r²SCAN0 predicts that Ce3SnO8 (P4/mmm) has a computed energy gap of 3.3 eV. DFT (PBEsol) gives GaN6Sc5 (#123) (ε_biax = -2% in the (001) plane) a computed energy gap of 0.0 eV.